Calculated properties

Compound; Space group; Case; Theory; Remark; Surface formation energy [J m⁻²]
MgSi10C10 (11-20); R3m; -; r2SCAN; -; 3.0
Ca3AlSb3 (102); Pnma; -; r2SCAN; -; 0.6
Ca5Ga2Sb6; Pbam; (041) surface; r2SCAN; -; 0.6
ScPtAl (100); Pnma; -; r2SCAN; -; 1.6
Sr3GeN2; P4/mbm; (001) surface; r2SCAN; -; 0.7
HfTeS (30-1); P2/m; -; r2SCAN+rVV10; -; 0.2
ordered Na2PbSbI0.5Br0.5 (11-20); R3m; -; r2SCAN+rVV10; -; 0.5
Fe2RuBe2Si3 (111); P4/mmm; spin polarization neglected; r2SCAN; -; 2.1
SrMo2O7 (100); C2/c; -; r2SCAN; -; 0.2
CdHfN2 (111); I-42d; -; r2SCAN+rVV10; may be polar; 2.2
TlCu3In6SiTe13 (010); P1; -; r2SCAN+rVV10; may be polar; 0.5
BC (100); Fm-3m; -; r2SCAN; perhaps lowered by a distortion; 0.8
Pb3GeS4; Pm; (100) surface; r2SCAN; -; 0.1
ThReCo; Imma; (101) surface; r2SCAN; -; 1.7
Y4As3Se (001); I4/mmm; -; r2SCAN; -; 0.7
RbK2AgAl4O8 (021); P212121; -; r2SCAN+rVV10; perhaps lowered by a distortion; 1.4